First-principles data

formula  case  method  remark  free energy of intermediate 1 (adduct) at 25 °C with respect to the separated reactants [kJ/mol]  G_rel(TS2) at 25 °C (Si–O bond making, isolated reactants = 0) [kJ/mol]  relative free energy at 25 °C of the adduct formed as the second intermediate, with the sum of the isolated reactants set to zero [kJ/mol]  Gibbs energy of the third transition state relative to the separated reactants (Si-Si breaks and 2 H transfers, 25 °C) [kJ/mol]  Gibbs energy ΔG of the post-reactive complex relative to the reactants at infinite separation (25 °C) [kJ/mol]
aqueous cleavage of the Si-Si bond of SiF3-SiH2PH2 (a cluster model of phosphorus-doped silicon) by F⁻  3 extra explicit H2O, [etchant] = 1 M, associative pathway  LC-ωPBE-D3(BJ)/SMD//B3LYP-D4  this method missed its lab check  -17.0  2.4  -0.9  67.9  -119.8